Simulation summary

trigonal CaY2 (space group #164) was studied in DFT-r2SCAN, where its field gradient Vzz (Y) equals 0.38 ×10²¹ V/m² and its field gradient's asymmetry (Y) equals 0.00.